According to r²SCAN+rVV10, a purple plague (111) contact to MoSSe monolayer (S side down) has a change in E_vac after adding the 2D layer of -0.233 eV.

According to r²SCAN with spin–orbit coupling, intermetallic Co2Pd3Pt (C2/m) has a MAE/V of 3.72 MJ/m³ and a magnetocrystalline anisotropy energy of 0.97 meV per magnetic atom.

At the DFT-r2SCAN level, C40 tantalum disilicide shows a one-dimensional rms displacement of Ta atoms at 0 K of 0.025 Å and a one-dimensional rms displacement of Si atoms at 0 K of 0.046 Å.

At the r²SCAN with spin–orbit coupling level, intermetallic Ni2RhIr2 (P-3m1) shows a rhodium orbital moment m_orb for S ∥ c of 0.013 μ_B, a μ_orb of Ni (spins ∥ a) of 0.033 μ_B and a μ_orb of Rh (spins ∥ a) of 0.002 μ_B.

At the DFT-r2SCAN level, intermetallic LaIr2Al3 (Cmcm) shows an electric field gradient V_zz at Ir of -26.5 ×10²¹ V/m² and an EFG asymmetry parameter η at the Ir site of 0.18.

At the DFT-r2SCAN level, 193Ir Mössbauer spectroscopy of K3PbIrO6 (potassium lead iridium oxide) (R-3c) shows a Mössbauer quadrupole splitting of iridium of -4.38 mm/s, an electric field gradient V_zz at Ir of -28.4 ×10²¹ V/m² and an EFG asymmetry parameter η at the Ir site of 0.00.

At the r²SCAN+rVV10 level, orthorhombic ZrGeTe4(010) with a hexagonal nickel arsenide (10-11) overlayer shows a shortest nearest-neighbor distance across the interface of 2.45 Å.

At the DFT-r2SCAN level, MnIrPtGa (I-4m2) shows an Ir NQCC (absolute value) of 295 MHz, a maximum iridium nuclear quadrupole resonance (NQR) frequency of 148 MHz, an electric field gradient V_zz at Pt of 18.1 ×10²¹ V/m² and an EFG asymmetry parameter η at the Pt site of 0.00.

At the DFT-r2SCAN level, intermetallic La2Y3Ni2 (C2/m) shows an electric field gradient V_zz at La of -10.0 ×10²¹ V/m², an EFG asymmetry parameter η at the La site of 0.54, a La NQCC (absolute value) of 49.9 MHz, a maximum lanthanum nuclear quadrupole resonance (NQR) frequency of 10.4 MHz, an electric field gradient V_zz at Ni of -5.12 ×10²¹ V/m² and an EFG asymmetry parameter η at the Ni site of 0.86.

At the r²SCAN with spin–orbit coupling level, intermetallic Ni5Pt4Au (P4/mmm) shows a MAE/V of 1.74 MJ/m³, a magnetocrystalline anisotropy energy of 0.29 meV per magnetic atom, an anisotropy field of 8.5 T, a κ (magnetic hardness) of 2.87 and a theoretical (BH)_max of 53 kJ/m³.

According to DFT-r2SCAN, intermetallic Rh2Pd3Pt3 (Immm) has a spin-wave stiffness constant D of 676 meV Å² and an exchange stiffness A of 11 pJ/m.

According to r²SCAN+rVV10 with HSE06 band edges, a cubic gallium phosphide (110)/orthorhombic thallium iodide (001) heterostructure (remark: this method missed its lab check) has a conduction band step from TlI to GaP of 0.74 eV.